Pt2SeS (P4/mmm) by TPSS (remark: doubtful: it includes the strain energy of another functional's geometry) → energy of formation 0.14 eV/atom
CrGa2TeO8 (Cmmm), biaxial ε∥ = -2.4%, (001) plane by r2SCAN meta-GGA → largest spin moment on one atom 2.102 μB, mean in-plane stress, positive in tension -10.25 GPa